{"formula": "gas-phase dissociative ionization e⁻ + IrMe(CO)4 → IrMe(CO)3⁺ + CO + 2 e⁻", "xc": "r2SCAN-D4//ωB97X-D3(BJ)", "remark": "not checked against measurements", "thermochemical threshold at 0 K [eV]": 9.76}
{"formula": "amorphous Ta2O5 with a surface OH concentration of 4.7 per nm²", "case": "reaction O-H* + O-Hf(NMe2)3* → (O)2Hf(NMe2)2* + HNMe2 (later ligand exchange; following O-H* + Hf(NMe2)4 → O-Hf(NMe2)3* + HNMe2; the grafted Hf is bonded to one O and one OH of the surface), 1.27 nm² simulation cell", "xc": "RPBE//r2SCAN+rVV10", "remark": "r2SCAN+rVV10 missed its lab check on barriers; one patch of a glass that a learned potential made", "activation energy from the start of the reaction path [eV]": 0.74, "E_a,rev (from adsorbed products) [eV]": 1.32, "ΔE‡_overall, largest rise from any state to a subsequent one, desorption step included [eV]": 1.08}
{"formula": "CoSi2", "sg": "Fm-3m", "case": "Ni at the Co position", "xc": "r²SCAN", "Ω_rel (supercell size: 192 sites) [Å^3]": 0.7, "d_min(defect–Si) [Å]": 2.33, "net atomic charge of the Ni defect atom from Bader analysis [e]": -1.13}
{"formula": "HI adsorbed on bare Cu(111)", "case": "coverage 1.14 per nm², reacted: split into I (on Cu) and H (on Cu), 1 I-H bond opened", "xc": "vdW-DF2", "remark": "the same calculation in r2SCAN+rVV10 missed its lab check; other products may be lower", "reactive adsorption energy E_ads vs. gas-phase adsorbate (more negative = stronger binding) [eV]": -1.34}
{"formula": "m-ZrO2 (110) slab in vacuum (P21/c, 8 cation layers)", "case": "3 added O (peroxo) per side per 39 Å² cell", "xc": "r2SCAN+rVV10", "remark": "not checked against measurements", "surface formation energy (mean of both faces, relative to the crystal and free O2 at 0 K) [J m⁻²]": 2.24, "ΔE vs. bulk m-phase (P21/c) and free O2 at 0 K [meV per cation]": 672.6, "surface peroxide formation energy E_f per extra O atom (bare slab reference, O2 reservoir, negative if favorable) [eV]": 0.421, "absolute difference in E_vac between the top and bottom surfaces [eV]": 0.00, "ionization potential change ΔI compared with the bare slab (bulk valence band top to vacuum level, both faces averaged) [eV]": 1.81}
{"formula": "fluorinated wz-ZnO(10-10), 11.9 F nm⁻²", "case": "reaction Zn(Me2amd)* + F* + H(Me2amd)(g) → Zn(Me2amd)2* + HF(g) (Me2amd = N,N'-dimethylacetamidinate) at a top Zn atom (originally bonded to 4 F and 1 O), in-plane supercell area: 1.34 nm2", "xc": "r2SCAN+rVV10", "remark": "not checked against measurements; the surface is metastable, as it has a lower form", "reaction energy of the ligand uptake step [eV]": -0.53}
{"formula": "AlN(10-10) with all outermost Al and N atoms singly capped by F and H respectively", "case": "etch step *AlF + *NH + HF(g) + HF(g) → *AlF-F + *NH-H + HF(g) (HF splitting its H-F bond over AlF and NH, with a second HF as the proton's relay), lateral cell size: 0.93 nm²", "xc": "RPBE//r2SCAN+rVV10", "remark": "not checked against measurements", "energy of co-adsorption of both molecules prior to reaction (exothermic negative) [eV]": -0.27, "energy of reaction for infinitely separated reactants and products [eV]": 1.89, "ΔE on going from isolated reactants to isolated products at the preferred site among those tested [eV]": 1.51, "E(adsorbed products) − E(separated reactants) [eV]": 1.68}
{"formula": "(111)-oriented ZnS surface", "sg": "F-43m", "case": "18.7 Å thick slab, stepped cut, 7.63 × 7.63 Å surface cell, γ = 60°, S atom 0.10 Å below the topmost atom on one of the two faces", "xc": "r²SCAN", "remark": "may depend on the slab's thickness", "QTAIM atomic charge [e]": -0.85, "d_min(S-Zn) [Å]": 2.225}